Calculated properties

When an In atom (bonded to 4 O and 1 H; to 5 O without the defect; 2.00 Å from the defect) at an O vacancy holding one H (charge +1; as H on metal; the missing O was bonded to 1 In and 2 Ga; nearest metals Ga at 1.8 Å, In at 2.1 Å, Ga at 2.8 Å, Ga at 3.2 Å and Ga at 3.2 Å) in a-In–Ga–Zn–O with cation ratio In:Ga:Zn = 1:3:2 is calculated with HSE06 on r2SCAN geometries (remark: such values missed their lab check, which had only other elements; a learned potential made the glass), the ¹¹⁵In quadrupolar coupling constant C_Q is -145 MHz.

We ran RPBE on rescaled rev-vdW-DF2 geometries on Ir(111) with one Ir atom 4.4 Å below the surface replaced by Sn (remark: the same calculation in rev-vdW-DF2 missed its lab check on pure metals) and found that its ΔE_sub for host + α-Sn(s) → Sn-substituted host + Ir(s) is 0.83 eV.

When a Zn atom (bonded to 4 O at 1.94 to 2.03 Å) in a-In–Ga–Zn–O with cation ratio In:Ga:Zn = 3:2:1 (quenched, defect-free, sample ID 1) is calculated with r2SCAN with semicore states (remark: such values missed their lab check; a learned potential made the glass), the zinc-67 quadrupolar coupling C_Q is 18.8 MHz.

We ran r2SCAN-D4//ωB97X-D3(BJ) on gas-phase HI activation by RhH(CO)3 through oxidative addition to yield RhH2I(CO)3 (remark: the same calculation in ωB97M-V missed its lab check on activation energies; part of the path wasn't followed, so the barrier may be higher) and found that its enthalpy of activation at 298 K measured from the separated reactants along the singlet path is -30.6 kJ/mol.